Simulation summary

| crystal | symmetry | theory | net moment [μB/atom] |
|---|---|---|---|
| hexagonal NiCoMn2Ge2 | P-6m2 | DFT (r2SCAN) | 1.28 |